1. chalcopyrite MgSiP2 (space group I-42d): HSE12 calculated band gap 2.24 eV; vs observed: band gap 2.03 eV (chalcopyrite)
2. CdZn$_2$SeTe$_2$ (space group P2), uniaxially strained by +1.2% along [010]: hybrid DFT (HSE06) calculated band gap 0.96 eV
3. ordered In$_{0.6}$Ga$_{0.4}$P$_{0.4}$As$_{0.6}$ (space group C2): WC calculated band gap 0.28 eV
4. AgHS (space group Aem2): MVS calculated band gap 2.50 eV
5. NaInSTe (space group Cc): hybrid DFT (HSE06) calculated band gap 2.38 eV
6. VTi$_2$SiC$_4$ (space group P3m1), uniaxially strained by -1.5% along [11$\bar{2}$0]: HSE12s calculated band gap 0.00 eV
7. ordered Mg$_{0.2}$Hg$_{0.8}$Se$_{0.2}$Te$_{0.8}$ (space group Imm2), under 4 GPa pressure: LC-ωPBE calculated band gap 4.90 eV
8. Ta2ZrWC2 (space group P3m1), on the lattice of Ta2NbWC2: HISS calculated band gap 0.00 eV
9. ScCuTe$_2$ (space group P$\bar{4}$2$_1$m): RS-DDH calculated band gap 0.72 eV
10. In3Ga3N4As2 (space group P3m1): DFT-LDA calculated band gap 0.00 eV
11. CsClF2 (space group R-3m): hybrid DFT (HSE06) calculated band gap 5.52 eV
12. ordered CdS$_{0.5}$Se$_{0.25}$Te$_{0.25}$ (space group Amm2): DFT-LDA calculated band gap 0.22 eV